Within PBE, Nb₂AsP (Pc) (-1.5% (001) biaxial strain) is found to have a calculated energy gap of 0.00 eV. Pb₅SnSi₂ (P3m1) was studied in PET-OMat-S (machine-learned potential), where its Voigt–Reuss–Hill shear modulus equals 10.07 GPa, its E_VRH equals 27.41 GPa, its c11 equals 43.77 GPa, its c12 equals 25.78 GPa, its c13 equals 26.43 GPa and its c33 equals 53.04 GPa. Within MACE-MPA-0 (machine-learned potential), MnCd₃As₂I₂ (P3m1) ([11̄00] axis strained uniaxially by -1%) is found to have a mean atomic volume of 33.8 Å3/atom. Within PBE, In₄AsN₃ (P4̄3m) ([001] axis strained uniaxially by +1.5%) is found to have a strain-induced change in total energy of 0.827 meV atom⁻¹ and a uniaxial stress σ (positive in tension) of 1.028 GPa. Within HSE06, Ga₃PAs₂ (Imm2) is found to have a calculated energy gap of 1.89 eV. Within PBEsol, AgZnPt₂ (P4/mmm) (-2% (001) biaxial strain) is found to have a mean atomic volume of 14.8 Å3/atom. TiW₂ZrSi₄ (Pm) was studied in PBE, where its enthalpy of formation equals -0.36 eV atom⁻¹. GaInS₂ (P3̄m1) was studied in PBE+D3(BJ), where its average electron effective mass equals 0.17 mₑ.